Calculated properties

PBE gives Nb_{Mo} in titanium molybdenum sulfide TiMoS₄ in #187 (on 1 of 4 sublattice sites) a density of states within about 0.4 eV of the Fermi level of 0.354 states/eV per atom.
MS2 gives Sc substituting for Ti in TiRuNiAl in P4mm (25% Sc) a density of states within about 0.4 eV of the Fermi level of 0.346 states/eV per atom.
PBE predicts that a sheet of palladium niobium sulfide PdNb₂S₆ has a density of states within about 0.4 eV of the Fermi level of 0.169 states/eV per atom.
BLYP gives Ga_{Al} (next to 6 Al, 3 Hf and 3 Nb) in hafnium niobium aluminum carbide HfNb₃Al₂C₂ in #156 (Ga doping level: 25%) a density of states within about 0.4 eV of the Fermi level of 0.369 states/eV per atom.